DFT results

antipolar Pbca-ZrO₂ with 3.12% of the host cations replaced by barium and 1.56% of the oxygen sites left vacant to compensate, in-plane cell vectors of the polar phase's (111) plane scaled by +3% biaxial strain, own orientation of lowest energy, one special quasi-random Zr₃₁BaO₆₃ cell by r2SCAN+rVV10 => mean atomic charge of Ba from Bader analysis 1.55 e, mean atomic charge of Zr from Bader analysis 2.69 e, mean atomic charge of O from Bader analysis -1.35 e
vacancy-compensated Ba-doped HfO₂ (monoclinic, P21/c) with 3.12% Ba on cation sites and 1.56% vacancies on O sites, in-plane cell vectors of the polar phase's (001) plane scaled by -3% biaxial strain, own orientation of lowest energy, one special quasi-random Hf₃₁BaO₆₃ cell by r2SCAN+rVV10 => mean atomic charge of Ba from Bader analysis 1.52 e, mean atomic charge of Hf from Bader analysis 2.71 e, mean atomic charge of O from Bader analysis -1.35 e